DFT results

tetragonal Ba3HfZr2O9 in P4/mmm, #123 / LAK (remark: doubtful: it includes the strain energy of another functional's geometry) / formation energy from the elements: -3.70 eV atom⁻¹